Calculated properties

Compound	System	Method	Remark	Result
Pca2_1 Hf0.5Zr0.5O2 (010) slab in vacuum (6 cation layers)	c as the polar axis, Hf layers alternating with Zr layers, each surface carrying 3 adsorbed H2O per 27 Å²	r2SCAN+rVV10	not checked against measurements; some molecules are loosely bound and turn easily; sensitive to the arrangement of H	(d_1,2 − d_bulk)/d_bulk for cation planes numbered from the face with higher E_vac -1.7 %; (d_2,3 − d_bulk)/d_bulk for cation planes numbered from the face with higher E_vac 0.0 %; (d_3,4 − d_bulk)/d_bulk for cation planes numbered from the face with higher E_vac -0.4 %; (d_4,5 − d_bulk)/d_bulk for cation planes numbered from the face with higher E_vac 0.0 %; (d_5,6 − d_bulk)/d_bulk for cation planes numbered from the face with higher E_vac -1.7 %
indium antimonide	Pd_In center	DD-RSH-CAM	this charge state isn't settled	shortest Pd–Sb bond length, q = -1 2.58 Å; Pd dopant offset from the lattice site at q = -1 0.05 Å
non-crystalline Ga-Zn oxide of metal composition Ga:Zn = 5:1	Ga atom (bonded to 5 O; 3.59 Å from the defect) at an O vacancy holding two H (charge 0; as two H on metals; the missing O was bonded to 3 Ga; nearest metals Ga at 1.9 Å, Ga at 2.1 Å, Ga at 2.6 Å, Ga at 3.0 Å and Ga at 3.4 Å)	r2SCAN meta-GGA	not checked against measurements; a learned potential made the glass; with the core hole its sign may differ	initial-state Ga 1s core-level binding energy shift relative to the Ga average in the defect-free film -0.37 eV; defect-induced initial-state shift in the Ga 1s binding energy of the same atom -0.06 eV
amorphous mixed oxide of indium, gallium and zinc in the atomic proportions 5:1:6	Zn atom (neighbours O at 1.92, 1.94 and 1.97 Å; H at 1.86 Å; nearest metal Zn at 2.95 Å; 1.86 Å from the defect) at an O vacancy holding one H (charge 0; as H on metal; the missing O was bonded to 2 In and 2 Zn; nearest metals In at 1.6 Å, In at 2.1 Å, Zn at 2.3 Å, Zn at 3.1 Å and Zn at 3.5 Å)	r2SCAN meta-GGA	a learned potential made the glass; it may ionize in a larger cell; this form is never the stable one in HSE06	N_s↑ − N_s↓ in the atom's PAW sphere 0.006 electrons; α minus β p-electron population in the atom's PAW sphere 0.011 electrons; on-site d spin population (PAW sphere) 0.006 electrons
bare Si(100)-p(2×2) with asymmetric dimers	reaction SiMe3(NHSiMe3) → SiMe3* + NHSiMe3* (dissociative adsorption), lateral cell size 1.18 nm²	rev-vdW-DF2//r2SCAN+rVV10	not checked against measurements	energy change on reactant adsorption (adsorbed minus separated) -1.05 eV; product energy relative to the isolated reactants -2.44 eV
pristine Al(111) after an uptake of 4.8 Cl atoms nm⁻²	recoil ejection of AlCl from the surface, kick along the outward normal to the group fragment of 1 Al and 1 Cl as a whole with ligands that it shared with its neighbours, which has 9 Al-Al and 1 Cl-Al bonds to the surface and whose Al lies 5.60 Å below the highest atom, 0.83 nm² cell at 0 K	r2SCAN+rVV10 on r2SCAN geometries	the same calculation in r2SCAN missed its lab check on differences between elements' cohesive energies	frozen-atom removal energy (to take neutral fragment of 1 Al and 1 Cl far away with every atom frozen) 5.35 eV
a Si dangling bond (backed by three Si) near the interface of HfO2 on Si(001)	0.6 Å into the Si from interface 1, the upper (001) face of Si against HfO2, total charge 0, reaction: Si-H → bare Si + H on a nearby anion	HSE06 + transition-state theory with a kT/h prefactor	one path at one site in one model; this method missed its lab check	log10 of the ZPE-corrected forward rate constant in s⁻¹ at 125 °C 1.8; log10 of the ZPE-corrected forward rate constant in s⁻¹ at 400 °C 6.5
OH-terminated α-cristobalite SiO2(101) with 4.9 OH nm⁻² as single silanols	reaction Sn-O-H* + GaMe3 → Sn-O-GaMe2* + CH4 (next cycle's ligand exchange; following O-H* + SnCl4 → O-SnCl3* + HCl and then O-SnCl3* + H2O → O-SnCl2(OH)* + HCl and then O-SnCl2(OH)* + H2O → O-SnCl(OH)2* + HCl and then O-SnCl(OH)2* + H2O → O-Sn(OH)3* + HCl; the grafted Sn is bonded to one O and one OH of the surface), lateral cell size 1.63 nm²	r2SCAN+rVV10	the starting surface has a lower form	zero-point vibrational energy (ZPVE) correction to the barrier from the adsorbed state -0.09 eV; ΔZPE‡ relative to the separated reactants -0.06 eV; zero-point vibrational energy (ZPVE) correction to the adsorption energy prior to reaction 0.04 eV; zero-point contribution to the reaction energy, with reactants and products each at infinite separation 0.02 eV
amorphous In-Zn oxide (In:Zn = 1:5)	O atom (of a hydroxyl; neighbours Zn at 1.99 Å (which has 4 O), Zn at 2.07 Å (4 O), In at 2.17 Å (5 O); H at 1.022 Å; 1.02 Å from the defect) at interstitial H (charge +1; as a hydroxyl; nearest metals Zn at 2.4 Å, Zn at 2.5 Å, Zn at 2.5 Å, Zn at 2.6 Å and In at 2.7 Å)	r2SCAN with half a core hole	such values missed their lab check; a learned potential made the glass	change in oxygen K-edge X-ray absorption onset energy from that of the same atom without the defect 1.51 eV; change in oxygen K-edge X-ray absorption centroid energy from that of the same atom without the defect 1.56 eV
monoclinic hafnium oxide	Sc_Hf-F_O associate, charge -1, spin 1/2, on the O site with 3 Hf at a mean 2.08 Å, about C1 symmetry, nucleus: Hf with 7 O at 2.04 to 2.26 Å, 5.67 Å from the atom with the most spin	HSE06 hybrid DFT	-	Voronoi atomic spin population ρ 0.011 electrons; N_s↑ − N_s↓ in the atom's PAW sphere 0.001 electrons; integrated d spin density inside the atomic PAW sphere 0.010 electrons
monoclinic gallium oxide	S_O-N_O associate, charge 0, spin 1/2, on the O site with 3 Ga at a mean 1.91 Å and the O site with 3 Ga at a mean 1.87 Å, about C1 symmetry, nucleus: Ga with 2 O at 1.82 to 1.84 Å, 1 N at 1.86 Å and 1 S at 2.19 Å, 1.86 Å from the atom with the most spin	HSE06 hybrid DFT	this charge is never the stable one	nuclear quadrupole coupling constant (NQCC) of gallium-69 -21.6 MHz; asymmetry parameter of the electric-field-gradient (EFG) tensor 0.65; Voronoi atomic spin population ρ -0.003 electrons; N_s↑ − N_s↓ in the atom's PAW sphere -0.007 electrons; net p-electron spin within the atom's projector augmented-wave sphere -0.012 electrons; integrated d spin density inside the atomic PAW sphere 0.011 electrons
Au/Ag(100), single adatom at a close-packed step	-	RPBE	-	E(step foot) − E(terrace) -0.121 eV
2H-WSe2 (P63/mmc) substitutionally doped with antimony to 6.7×10²⁰ cm⁻³ (2.08% of the selenium sites)	periodically doped bulk layered solid, neutral dopants, cell held at the pristine r2SCAN+rVV10 size and shape, no spin-orbit interaction	TASK on r2SCAN+rVV10 geometries	the same calculation in HSE06 missed its lab check	rigid-band m*_opt of the dopant-free host at matched hole concentration 0.816 m0; ħω_p (unscreened, undoped host in the RBA, equal hole density) 1.07 eV
(0001) surface of β-Si3N4 covered with NH2 (6.0 nm⁻²) and NH (6.0 nm⁻²)	reaction N-SiH3* + N2H4 → N-SiH2(NHNH2)* + H2 (co-reactant's ligand exchange; following N-H* + SiH3(NiPr2) → N-SiH3* + HNiPr2; the grafted Si is bonded to one NH of the surface), lateral cell size 1.50 nm²	r2SCAN+rVV10	the saddle covers only a later part of the step	lower bound for the imaginary frequency ν‡ at the saddle point 382 cm^-1
atomic I adsorbed on Ru(0001) precovered with 1.9 (MeCp) per nm²	1.59 nm² cell	r2SCAN+rVV10//rev-vdW-DF2	the same calculation in rev-vdW-DF2 missed its lab check on clean surfaces; the clean surface's cell may differ in width	adsorption energy relative to that on the clean surface (positive = destabilized) 0.02 eV
amorphous Ga-Zn oxide (Ga:Zn = 1:1)	O atom (bonded to 3 Ga at 1.86 to 1.94 Å), defect-free, quenched sample 4	HSE06 on r2SCAN geometries	such values missed their lab check; a learned potential made the glass	¹⁷O quadrupole coupling C_Q (eQV_zz/h) 5.86 MHz